Simulation summary

| Crystal | Space group | System | Method | Remark | Result |
|---|---|---|---|---|---|
| Y3PdIn2Al3 | P-62m | (10-10) surface, 18.5 Å film | DFT-LDA | - | near-Fermi-level density of states (DOS, window half-width ≈ 0.2 eV) 0.540 states/eV per atom |
| Zr₂NiAu₃Al₂ | P3m1 | neutral Cᵢ defect, 32-atom simulation cell, with respect to the elemental phases | DFT-LDA | doubtful: it includes the strain energy of another functional's geometry | E_form 0.56 eV |
| La₄GeBiTe₂ | P2/m | Gd_La defect (next to 1 Bi, 2 Ge and 3 Te), 1 in every 16 substituted | HSEsol | - | cell spin magnetic moment 7.069 Bohr magnetons; maximum local spin moment 7.120 Bohr magnetons |
| Al₂GeTe | I4̄2d | - | DFT (PBEsol) | doubtful | conduction-band effective mass 0.32 m₀ |
| WCuAl(0001) surface | P3₁12 | film thickness 8.5 Å | HSE06 hybrid DFT | - | electron work function 4.50 eV |
| NbFeNiGa | I-4m2 | neutral Fe-on-Nb antisite, 32-atom cell | DFT (PBEsol) | - | near-Fermi-level density of states (DOS, window half-width ≈ 0.4 eV) 0.705 states/eV per atom; near-E_F spin polarization -0.66 %; cell spin magnetic moment 3.168 Bohr magnetons; maximum local spin moment 2.453 Bohr magnetons |
| Rh₇Ni₂ | P3̄1m | - | r2SCAN meta-GGA | - | net spin moment 0.50 Bohr magnetons per atom |
| Fe2Si | P-62m | Co substituting for Fe (13-fold site), 1 in 18 | HSE06 hybrid DFT | - | near-Fermi-level density of states (DOS, window half-width ≈ 0.4 eV) 0.300 states/eV per atom; near-E_F spin polarization -14.91 %; cell spin magnetic moment 42.84 Bohr magnetons; maximum local spin moment 2.958 Bohr magnetons |